First-principles data

According to r2SCAN+D3(BJ), Bi substituting for Se (site 3 of 4) in Ga8Te3Se4S (P1) (1 in 8) (remark: doubtful: the moment doesn't fit the electron count, so bands are partly filled on this k-mesh) has a total spin magnetic moment of the cell of 0.534 Bohr magnetons and a maximum local spin moment of 0.132 Bohr magnetons.
According to r2SCAN+rVV10, neutral antisite lanthanum on the cadmium sublattice (La_{Cd}) in orthorhombic CsLaCdTe3 (#63) (36-atom cell) has a total spin magnetic moment of the cell of 1 Bohr magnetons and a maximum local spin moment of 0.243 Bohr magnetons.
According to mBEEF, a bismuth atom occupying a selenium lattice site (Bi_{Se}) in tetragonal BeAg2GeSe4 (#82) (1 in 16) has a total spin magnetic moment of the cell of 1 Bohr magnetons and a maximum local spin moment of 0.285 Bohr magnetons.
According to PBEsol+SOC, a neutral B vacancy (site 2 of 2) in NpB6 (P4/mmm) (28-atom cell) (remark: doubtful) has a total spin magnetic moment of the cell of 0.482 Bohr magnetons, a maximum local spin moment of 3.088 Bohr magnetons and a highest atom-resolved orbital moment m_L in absolute value of 2.931 Bohr magnetons.
At the PBEsol level, a selenium atom occupying a bromine lattice site (Se_{Br}) (5-fold site) in tetragonal K2NiBr5 (#107) (1 in 20) shows a total spin magnetic moment of the cell of 3 Bohr magnetons and a maximum local spin moment of 0.649 Bohr magnetons.
At the PBEsol level, a hafnium atom occupying an yttrium lattice site (Hf_{Y}) (8-fold site) in orthorhombic Y3TaO7 (#63) (1 in 12) shows a total spin magnetic moment of the cell of 1 Bohr magnetons and a maximum local spin moment of 0.253 Bohr magnetons.
At the PBEsol+SOC level, a phosphorus atom occupying an oxygen lattice site (P_{O}) (4-fold site) in orthorhombic perovskite ZnGeO3 (1 in 24) shows a total spin magnetic moment of the cell of 0.999 Bohr magnetons, a maximum local spin moment of 0.272 Bohr magnetons and a highest atom-resolved orbital moment m_L in absolute value of 0.001 Bohr magnetons.
At the r2SCAN+rVV10 level, an iodine atom occupying a selenium lattice site (I_{Se}) (6-fold site) in orthorhombic SrCaMnSe3 (#63) (1 in 18) (remark: not the ground state) shows a total spin magnetic moment of the cell of 29 Bohr magnetons and a maximum local spin moment of 4.328 Bohr magnetons.